Calculations on a Si dangling bond (backed by three C) with added O near the interface of nitrided SiO2 on the polar faces of 4H-SiC (0.7 Å into the 4H-SiC from interface 1, the Si face, (0001), of 4H-SiC against nitrided SiO2) with TASK (remark: one site in one model; one charge is only metastable; a lower structure may be missing; the passivant also bonds to other atoms; the same calculation in HSE06 missed its lab check) yield a thermodynamic charge-state transition energy (0/-1) measured from the valence band top of 4H-SiC of -0.89 eV.